First-principles data

Task: estimate the DFT (PBE) result for Sb (antimony) [I-43d].
Answer: net magnetization 0.0 μB/atom

Q: What does r2SCAN+rVV10 give for NaPbF₃ [Cmcm]?
A: The atomic volume is 15 Å^3/atom.